DFT results

formula  symmetry  theory  hyperbolic spectral bandwidth Δ(ħω) [eV]  average imaginary part of the interband relative permittivity (800–2500 nm)
Cu₃GeZn  R3̄m  r²SCAN  0.00  62
AlSc₃  P6₃/mmc  r²SCAN  0.00  29
Ca2PdSn2  P4/mbm  r²SCAN  0.00  20
Cu₄Ge₂Mg₃  P6̄2m  r²SCAN  0.00  35